DFT results

According to r²SCAN, CdZn3S3Se (Pmm2) has a volume of 21.7 Å³/atom. According to GGA-PBEsol, Y<sub>2</sub>Cu<sub>2</sub>Sn (Cmmm) has a density of electronic states g(E) within roughly 0.2 eV on either side of the Fermi level of 0.711 states/eV per atom, a Hill-averaged shear modulus G<sub>H</sub> of 37.37 GPa, a Hill Young's modulus E<sub>H</sub> of 97.29 GPa, an unscreened plasma energy averaged over polarisation directions of 4.123 eV, an orientation-averaged ρλ product of 13.27 10⁻¹⁶ Ω m² and a Voigt-Reuss-Hill Poisson ratio ν<sub>VRH</sub> of 0.302. At the r²SCAN level, LiTlO<sub>2</sub> (P3m1) shows an electron band mass of 0.31 m₀. At the r²SCAN level, CaPtAs<sub>2</sub>O<sub>8</sub> (C2/m) (+1% isotropic strain within the (001) plane) shows a low-frequency dielectric constant of 12.7. According to PET-OMat-S (machine-learned potential), Zn<sub>4</sub>SSe<sub>2</sub>Te (R3m) has a bulk elastic modulus of 54 GPa. At the HSE level, Ni<sub>3</sub>Zn (P4/mmm) shows a wavenumber of the lowest-lying optical phonon at the Brillouin zone centre (negative if imaginary) of 152.3 cm^-1. At the HSE12 level, MgYAu<sub>2</sub>Cd<sub>2</sub> (P-3m1) (+1.5% isotropic strain within the (0001) plane) (remark: without LO-TO splitting) shows a top zone-centre optical mode of 234 cm^-1. At the HSE level, InAl<sub>2</sub>N<sub>2</sub>P (Cm) shows a density of electronic states g(E) within roughly 0.4 eV on either side of the Fermi level of 0.041 states/eV per atom. According to GGA-PBEsol, β-Ti3Au (Pm-3n) has a wavenumber of the lowest-lying optical phonon at the Brillouin zone centre (negative if imaginary) of 107.3 cm^-1. According to r²SCAN0, Cu2MgGeSSe3 (Cm) (at 2 GPa) has a computed min. direct gap of 2.564 eV. At the Stillinger-Weber (force field) level, ordered Cd<sub>0.6</sub>Hg<sub>0.4</sub>Te (R3m) shows a volume of 33.9 Å³/atom. According to r²SCAN, Be<sub>2</sub>Zn<sub>2</sub>Se<sub>3</sub>Te (R3m) has a volume of 21.4 Å³/atom. At the r²SCAN+SOC level, SrMn2F6 (P-31m) shows a maximum local spin moment of 4.613 μ_B and a largest orbital moment magnitude on any atom of 0.000 μ_B. According to r²SCAN, Pt3Pd (I4/mmm) has a wavenumber of the lowest-lying optical phonon at the Brillouin zone centre (negative if imaginary) of 104.2 cm^-1. At the HSE level, Si2N2O (Cmc21) shows a computed energy band gap of 6.64 eV. At the PBEsol+DMFT level, Fe<sub>2</sub>Ga<sub>2</sub>Ge (C2/m) (remark: not the ground state) shows a computed energy band gap of 0.00 eV.